Simulation summary

With r²SCAN, we obtain for an O atom (bonded to 2 Ga and 1 Zn; 2.71 Å from the defect) at interstitial H (charge -1; as H on metal; nearest metals Ga at 1.6 Å, In at 2.1 Å, Zn at 2.6 Å, Zn at 3.2 Å and Zn at 3.3 Å) in a-InGaZnO₄ (cooling rate 3 K/ps) (remark: such values missed their lab check; a learned potential made the glass; usually not the lowest form at this charge; includes a lasting rearrangement of the glass) a nuclear quadrupole coupling constant C_Q of ¹⁷O of 5.13 MHz and an electric-field-gradient (EFG) asymmetry η of 0.12.